First-principles data

At the r2SCAN+rVV10//rev-vdW-DF2 level, ZnCl2 (solid) (framework structure, space group Pna21, 4 formula units per primitive cell) (remark: the same calculation in rev-vdW-DF2 missed its lab check on differences between like compounds; melting and decomposition are ignored) shows a log10(p_vap/Pa) at 25 °C of -13.0, a log10(p_vap/Pa) at 250 °C of -1.6, a log10(p_vap/Pa) at 300 °C of -0.3, a log10(p_vap/Pa) at 350 °C of 0.7 and a sublimation temperature at 1 Torr vapor pressure of 701 K.

At the rev-vdW-DF2 level, solid Al(C2H6Se)Cl3 (C2H6Se has SMILES C[Se]C) (molecular crystal, space group Pbcm, 4 formula units per primitive cell) (remark: this method missed its lab check on differences between like compounds; melting and decomposition are ignored; this method overstates metal-organics' vapor pressures, on average over tenfold; this functional's sublimation energies depend on the pseudopotentials) shows a log10(p_vap/Pa) at 25 °C of -0.2, a log10(p_vap/Pa) at 75 °C of 2.1, a log10(p_vap/Pa) at 125 °C of 3.8 and a sublimation temperature at 1 Torr vapor pressure of 349 K.

According to rev-vdW-DF2, Ta4Cl16F4 (solid) (crystal of discrete molecules packed in I-4, 1 f.u. in the primitive cell) (remark: this method missed its lab check on differences between like compounds; melting and decomposition are ignored; this functional's sublimation energies depend on the pseudopotentials) has a log10(p_vap/Pa) at 25 °C of -0.7, a log10(p_vap/Pa) at 50 °C of 0.5, a log10(p_vap/Pa) at 100 °C of 2.4, a log10(p_vap/Pa) at 150 °C of 3.9 and a sublimation temperature at 1 Torr vapor pressure of 365 K.

At the PBE0-D4//rev-vdW-DF2 level, solid V(acac)2O (molecular crystal, space group P-1, 2 formula units per primitive cell) (remark: the same calculation in rev-vdW-DF2 missed its lab check on differences between like compounds; melting and decomposition are ignored; this method overstates metal-organics' vapor pressures, on average over tenfold) shows a log10(p_vap/Pa) at 25 °C of -4.2, a log10(p_vap/Pa) at 125 °C of 1.3, a log10(p_vap/Pa) at 175 °C of 3.2, a log10(p_vap/Pa) at 225 °C of 4.6 and a sublimation temperature at 1 Torr vapor pressure of 418 K.

According to r2SCAN+rVV10//rev-vdW-DF2, Sc(C5H5)3 (solid) (molecular crystal, space group P212121, 4 formula units per primitive cell, hypothetical packing copied from the Yb analogue) (remark: the same calculation in rev-vdW-DF2 missed its lab check on differences between like compounds; melting and decomposition are ignored) has a log10(p_vap/Pa) at 25 °C of -5.2, a log10(p_vap/Pa) at 125 °C of 0.0, a log10(p_vap/Pa) at 175 °C of 1.7, a log10(p_vap/Pa) at 225 °C of 3.0 and a sublimation temperature at 1 Torr vapor pressure of 463 K.

According to rev-vdW-DF2, solid Ga(py)I3 (molecular crystal, SG P-1, 2 f.u./primitive cell) (remark: this method missed its lab check on differences between like compounds; melting and decomposition are ignored; this method overstates metal-organics' vapor pressures, on average over tenfold; a very soft mode may overstate the entropy and pressure; this functional's sublimation energies depend on the pseudopotentials) has a log10(p_vap/Pa) at 25 °C of -4.5, a log10(p_vap/Pa) at 125 °C of 0.6, a log10(p_vap/Pa) at 175 °C of 2.3, a log10(p_vap/Pa) at 225 °C of 3.6 and a sublimation temperature at 1 Torr vapor pressure of 444 K.

At the rev-vdW-DF2 level, WOCl4 (solid) (chain structure, space group I4, 1 formula unit per primitive cell) (remark: this method missed its lab check on differences between like compounds; melting and decomposition are ignored; this functional's sublimation energies depend on the pseudopotentials) shows a log10(p_vap/Pa) at 25 °C of -2.5, a log10(p_vap/Pa) at 75 °C of 0.0, a log10(p_vap/Pa) at 125 °C of 2.0, a log10(p_vap/Pa) at 175 °C of 3.4 and a sublimation temperature at 1 Torr vapor pressure of 403 K.

According to PBE0-D4//rev-vdW-DF2, solid Zr(C13H14)Br2 (C13H14 has SMILES CC(C)(c1ccc[cH-]1)c1ccc[cH-]1) (molecular crystal, space group P21/m, 2 formula units per primitive cell) (remark: the same calculation in rev-vdW-DF2 missed its lab check on differences between like compounds; melting and decomposition are ignored; this method overstates metal-organics' vapor pressures, on average over tenfold) has a log10(p_vap/Pa) at 25 °C of -3.5, a log10(p_vap/Pa) at 150 °C of 2.1, a log10(p_vap/Pa) at 200 °C of 3.4, a log10(p_vap/Pa) at 250 °C of 4.5 and a sublimation temperature at 1 Torr vapor pressure of 425 K.